DFT results

According to LDA, Fe3Co3AsP2 [Pm] has a magnetic moment per atom of 0.69 Bohr magnetons per atom.